Computed values

Ag2F5OSb (Imm2) by WC => mean electron effective mass 0.55 m_e